Formula & Space group & Case & Functional & Remark & Relaxed interlayer spacing d_1,2 (layers numbered from the top) [Å] & Relaxed interlayer spacing d_2,3 (layers numbered from the top) [Å] & Relaxed interlayer spacing d_3,4 (layers numbered from the top) [Å] \\
\hline
triniobium aluminide (Nb$_3$Al) & Pm$\bar{3}$n & freestanding 1.09-nm-thick (111)-oriented thin film, 15-layer slab, Al-terminated on both sides & r²SCAN & - & 0.653 & 0.767 & 0.572 \\
TaC & Fm-3m & free-standing 0.64 nm thick (111) film, 5 atomic layers, both faces Ta-terminated & r²SCAN & - & 1.095 & 1.339 & 1.339 \\
TaN & Fm-3m & free-standing 1.87 nm thick (110) film, 12 atomic layers & r²SCAN & magnetic here, unlike the bulk, perhaps spuriously & 1.404 & 1.590 & 1.559 \\
titanium disilicide (TiSi$_2$) & Cmcm & freestanding 1.82-nm-thick (110)-oriented thin film, 32 atomic layers, symmetric Si termination, as-cut d$_{12}$ = 0.40 Å to the subsurface Si layer & r²SCAN & - & 0.299 & 0.779 & 0.491 \\
Al3 Pt2 & P$\bar{3}$m1 & freestanding 1.04-nm-thick (0001)-oriented thin film, 10 atomic layers thick, Al surface and Pt subsurface layers on each side, 0.97 Å apart before relaxation & r²SCAN & - & 0.820 & 0.816 & 0.976 \\
HfN & Fm-3m & free-standing 2.93 nm thick (100) film, 13 atomic layers & r²SCAN & - & 2.236 & 2.257 & 2.252 \\
purple plague (AuAl$_2$) & Fm$\bar{3}$m & freestanding 3.12-nm-thick (111)-oriented thin film, 27 atomic layers thick, Al surface and Au subsurface layers on each side, 0.87 Å apart before relaxation & r²SCAN & - & 0.693 & 0.845 & 1.751 \\
Mo & Im-3m & free-standing 2.9 nm thick (110) film, 13 atomic layers, with 7.1 F atoms/nm² adsorbed in an ordered layer on the top face & r²SCAN & - & 2.183 & 2.245 & 2.233 \\
nickel monosilicide (NiSi) & Pnma & freestanding 1.11-nm-thick (001)-oriented thin film, 16 atomic layers thick, terminated on each side by Si 0.59 Å above the next Ni plane before relaxation, ordered top-side N adsorption at 5.9×10¹⁴ atoms/cm² & r²SCAN & - & 0.771 & 0.649 & 0.488 \\